Calculated properties

When intermetallic Nb3WMo4 (P4/mmm, tetragonal) is calculated with BLYP, the density of states within about 0.4 eV of the Fermi level is 0.601 states/eV per atom.
When intermetallic MnAl (Pm-3m, cubic) is calculated with PBEsol+DMFT, the largest lasting moment of a d shell in the paramagnet is 1.959 μB and the largest instantaneous moment of a d shell is 2.566 μB.
When Hf replacing Ti (Hf(Ti)) (7-fold site) in titanium selenide (Ti5Se4) (I4/m, tetragonal) (1 out of 15) is calculated with DFT-PBEsol, the substitution energy is 0.33 eV.
We ran DFT-PBEsol on Au3In3Sb (R-3) and found that its volume is 23.9 Å³ per atom.
We ran MACE-MPA-0 (machine-learned potential) on calcium rhodium gallium silicide (CaRh2GaSi) (P4/nmm, tetragonal) and found that its bulk modulus is 109 GPa.
When HfSe4Te (P2/m, monoclinic) is calculated with LAK, the mean electron mass is 0.20 electron masses.
When a neutral Mg vacancy (7-fold site) in Mg6La2Si3 (P31m) (66-atom cell, from the pure elements) is calculated with AM05 (remark: doubtful: it includes the strain energy of another functional's geometry), the defect formation energy is 1.61 eV.
When BaBr2H2O7 (C2/c, monoclinic) is calculated with DFT-PBEsol, the computed widest gap near the Fermi level is 4.066 eV and the computed gap between filled and empty levels is 4.066 eV.
When a (001) slab of palladium telluride (Pd4Te) (P-421c, tetragonal) (8.6 Å thick film) is calculated with r2SCAN+SOC, the density of states within about 0.2 eV of the Fermi level is 0.760 states/eV per atom.
We ran DFT-PBEsol on Pb substituting for In in In2Si2O7 (C2/m) (1 in 6) and found that its substitution energy is 2.23 eV.
We ran DFT-PBEsol on a neutral vacant Pd site (Va(Pd)) (site 3 of 4) in intermetallic Pd9Cu2Bi (P4/mmm, tetragonal) (calculated in a cell of 24 atoms) and found that its density of states within about 0.4 eV of the Fermi level is 0.852 states/eV per atom.
We ran DFT-PBEsol on beta-NaS (P63/mmc, hexagonal) and found that its bulk modulus is 28 GPa.
When LaZrSi (P4/nmm) is calculated with PET-MAD-S 1.6 (machine-learned potential), the shear modulus (Hill average) is 19.57 GPa, the Young's modulus (Hill average) is 52.86 GPa, the elastic constant C11 is 92.36 GPa, the elastic constant C12 is 64.64 GPa, the elastic constant C13 is 37.80 GPa and the elastic constant C33 is 76.35 GPa.
We ran DFT-PBEsol on the (001) surface of Ir2Pt (Cmcm) (9.6 Å film) and found that its density of states within about 0.2 eV of the Fermi level is 1.347 states/eV per atom.
When neutral Sc on the Al site (Sc(Al)) in intermetallic ScTiCu4Al2 (Fddd, orthorhombic) (supercell size: 32 atoms, reference: pure elements) is calculated with DFT (r2SCAN), the defect formation energy is 1.58 eV.
When the (0001) surface of Rh7Pt2 (P-31m) (13.2 Å film) is calculated with DFT (r2SCAN), the surface energy is 2.37 J/m².
When pyrite-type O2Sn (Pa-3, cubic) is calculated with M05-2X, the computed band gap is 6.50 eV. Experimentally, O2Sn (P42/mnm) has a band gap of 3.5 eV (approximate).
When a (11-20) slab of mercury bismuth arsenide (HgBiAs) (P3m1, trigonal) (10.2 Å thick film) is calculated with r2SCAN+SOC, the ionization potential is 4.43 eV.
We ran DFT (r2SCAN) on a neutral Sn self-interstitial (Sn(i)) in intermetallic SrMgAlSn2 (I-4m2, tetragonal) (supercell size: 45 atoms, reference: pure elements) and found that its defect formation energy is 1.88 eV.
When a (010) slab of strontium tungsten oxide (SrW2O6) (C2/m, monoclinic) (13.2 Å thick film) is calculated with v2-sregTM, the computed smallest direct gap is 1.651 eV.
We ran r2SCAN+SOC on neutral W on the Si site (W(Si)) (site 1 of 5) in GeMoSi7W3 (Imm2, orthorhombic) (calculated in a cell of 36 atoms) and found that its density of states within about 0.4 eV of the Fermi level is 0.263 states/eV per atom.
We ran DFT (r2SCAN) on Bi substituting for V in CV2 (P-3m1) (5.56% Bi) and found that its density of states within about 0.4 eV of the Fermi level is 0.514 states/eV per atom.
When a neutral vacant N site (Va(N)) (3-fold site) in HN2P (P212121, orthorhombic) (calculated in a cell of 32 atoms) is calculated with DD-r2SCANH (remark: doubtful), the computed widest gap near the Fermi level is 3.768 eV.
When Cr replacing Ta (Cr(Ta)) in tantalum oxide (Ta2O5) (Pmmn, orthorhombic) (doped with 25% chromium) is calculated with DFT-PBEsol (remark: doubtful: differences from other cells or methods may come from unequal k-meshes, smearings or other settings), the largest spin moment on one atom is 0.795 μB.